Calculated properties

With PBEsol+DMFT, we obtain for MnGe<sub>2</sub> [I4/mcm, #140] a largest screened d-shell local moment in the paramagnetic phase of 1.154 Bohr magnetons, a largest unscreened (instantaneous) d-shell local moment of 2.194 Bohr magnetons and a ratio of the quasiparticle effective mass to the band mass of 2.425.

Calculations on BaRuO3 [P63mc] with PBEsol+DMFT yield a largest screened d-shell local moment in the paramagnetic phase of 0.788 Bohr magnetons, a largest unscreened (instantaneous) d-shell local moment of 1.663 Bohr magnetons and a ratio of the quasiparticle effective mass to the band mass of 2.009.